formula & symmetry & functional & energy of the cheapest swap of two unlike atoms [eV] \\
\hline
PdGe2 & Pnnm & r²SCAN & 1.65 \\
hexagonal BaBi$_{2}$S$_{4}$ & No. 174 & r2SCAN+rVV10 & 0.81 \\